{"compound": "monoclinic C2H10MoN2O10S2", "space_group": "C2/c, no. 15", "method": "r2SCAN+U+rVV10", "elastic constant (C46) [GPa]": 6.1}
{"compound": "tetragonal Zr3Ni5", "space_group": "P4/mmm, no. 123", "method": "DFT-r2SCAN", "states at the Fermi level [per eV per atom]": 0.56}
{"compound": "orthorhombic NiPt5Ga2", "space_group": "Pbam, no. 55", "method": "DFT-r2SCAN", "states at the Fermi level [per eV per atom]": 0.45}
{"compound": "Ag6Br5Cl", "space_group": "P3m1", "method": "r2SCAN+rVV10", "electron effective mass [electron masses]": 0.30}
{"compound": "triclinic C28H28Cu2I2N6S2", "space_group": "P-1, no. 2", "method": "r2SCAN+rVV10", "electrons per atom (filled shells, N 2p)": 3.5, "band centre from the valence band top (filled shells, N 2p) [eV]": -5.35, "electrons per atom (filled shells, H 1s)": 0.7, "band centre from the valence band top (filled shells, H 1s) [eV]": -6.82, "electrons per atom (filled shells, Cu 3d)": 9.7, "band centre from the valence band top (filled shells, Cu 3d) [eV]": -0.98}
{"compound": "tetragonal ScCrRh4Ga2", "space_group": "P4/mmm, no. 123", "method": "DFT-r2SCAN", "largest spin moment within a sphere [μB]": 2.95}
{"compound": "trigonal Tl3SrZn2F9", "space_group": "P-3m1, no. 164", "method": "DFT-r2SCAN", "formation energy [eV per atom]": -2.63}
{"compound": "tetragonal ThPS", "space_group": "P4/nmm, no. 129", "method": "DFT-r2SCAN", "shear modulus [GPa]": 51.2, "Young's modulus [GPa]": 132, "Poisson ratio": 0.29, "density [g/cm³]": 7.55, "hydrostatic bulk modulus [GPa]": 104, "universal anisotropy index": 0.03}
{"compound": "orthorhombic Nb8Al", "space_group": "Fmmm, no. 69", "method": "DFT-r2SCAN", "wavelength (dip in reflectance) [nm]": 410, "reflectance (dip in reflectance) [%]": 49}
{"compound": "triclinic C15H10Br2N2O2", "space_group": "P-1, no. 2", "method": "r2SCAN+rVV10", "formation energy [eV per atom]": -0.08}
{"compound": "BaSr2CdO4", "space_group": "Cmcm", "method": "DFT-r2SCAN", "nearest neighbours (Cd–O) [Å]": 2.16, "nearest neighbours (Sr–O) [Å]": 2.43, "nearest neighbours (Ba–O) [Å]": 2.75}
{"compound": "monoclinic HgCdSe2", "space_group": "Cm, no. 8", "method": "r2SCAN+rVV10", "mean Bader basin volume (Hg) [Å³]": 27.1, "mean Bader basin volume (Cd) [Å³]": 22.2, "mean Bader basin volume (Se) [Å³]": 32.7}